crystal	symmetry	case	theory	remark	result
In2Zn3Te6	R3, rhombohedral	-	HSE06 + SOC	-	Seebeck coefficient S_a of the undoped material at 900 K -429 uV/K; undoped c-axis Seebeck coefficient at 900 K -83 uV/K
MoCaSr2O6	P21/c, monoclinic	mobile holes (h⁺)	r²SCAN + SOC	The holes are so heavy that they may hop rather than move in bands, which the calculation assumes	Seebeck coefficient at 600 K and a carrier concentration of 1e+18 cm⁻³ 866 uV/K; Seebeck coefficient at 600 K and a carrier concentration of 1e+19 cm⁻³ 667 uV/K; Seebeck coefficient at 600 K and a carrier concentration of 1e+20 cm⁻³ 469 uV/K; Seebeck coefficient at 600 K and a carrier concentration of 1e+21 cm⁻³ 270 uV/K